With HSE06, we obtain for orthorhombic Bi3Ba5F [Pnma] a scattering efficiency of the strongest Raman line above 50 cm⁻¹ in HSE06 of 1297.1 10⁻⁹ per cm and steradian, a scattering efficiency of all the Raman lines above 50 cm⁻¹, longitudinal ones aside, in HSE06 of 5565.1 10⁻⁹ per cm and steradian, a share of the strongest Raman line in the spectrum's area, in HSE06 of 23 % and a highest vibration at Γ, without the longitudinal shift, in HSE06 of 266 cm⁻¹.

With HSE06, we obtain for MgCd2Te3 [Cc] a scattering efficiency of the strongest Raman line above 50 cm⁻¹ in HSE06 of 114.9 10⁻⁹ per cm and steradian, a scattering efficiency of all the Raman lines above 50 cm⁻¹, longitudinal ones aside, in HSE06 of 481.7 10⁻⁹ per cm and steradian, a share of the strongest Raman line in the spectrum's area, in HSE06 of 24 % and a highest vibration at Γ, without the longitudinal shift, in HSE06 of 252 cm⁻¹.

Calculations on monoclinic CrTaO4 (chromium tantalate) [P2/c] with HSE06 yield a scattering efficiency of the strongest Raman line above 50 cm⁻¹ in HSE06 of 98.1 10⁻⁹ per cm and steradian, a scattering efficiency of all the Raman lines above 50 cm⁻¹, longitudinal ones aside, in HSE06 of 756.2 10⁻⁹ per cm and steradian, a share of the strongest Raman line in the spectrum's area, in HSE06 of 13 % and a highest vibration at Γ, without the longitudinal shift, in HSE06 of 839 cm⁻¹.

With HSE06, we obtain for hexagonal Ga2Zn4O7 [P63/mmc] a scattering efficiency of the strongest Raman line above 50 cm⁻¹ in HSE06 of 5.8 10⁻⁹ per cm and steradian, a scattering efficiency of all the Raman lines above 50 cm⁻¹, longitudinal ones aside, in HSE06 of 22.2 10⁻⁹ per cm and steradian, a share of the strongest Raman line in the spectrum's area, in HSE06 of 26 % and a highest vibration at Γ, without the longitudinal shift, in HSE06 of 663 cm⁻¹.